Simulation summary

Within r2SCAN on HSE06 geometries, C on Si's site next to Pt on Si's site in diamond cubic Si [Fd-3m] (charge -1, spin 1/2, about Cs symmetry, nucleus: Si with 4 Si at 2.35 to 2.37 Å, 6.02 Å from the atom with the most spin, mean of 2 alike) is found to have a ∫(ρ↑ − ρ↓) dV over the atom's Voronoi cell of 0.030 electrons.